MACE-MPA-0 (machine-learned potential) predicts that ordered Ta₀.₅Nb₀.₅ in Pm-3m has a polycrystalline shear modulus in the Voigt-Reuss-Hill approximation of 20.13 GPa, a modulus of elasticity (Hill average) of 58.16 GPa, a mixing energy relative to Nb and Ta in the Im-3m structure of -3.788 meV atom⁻¹, a Poisson's ratio ν_H in the Hill approximation of 0.444, a polycrystalline longitudinal elastic wave velocity v_l of 4.016 km/s and a transverse elastic wave velocity in the polycrystal of 1.272 km/s.